{"formula": "HfZrCN", "sg": "P3m1", "case": "uniaxially strained by +1.2% along [11̄00]", "xc": "DFT (PBEsol)", "average volume per atom [Å3/atom]": 12.1}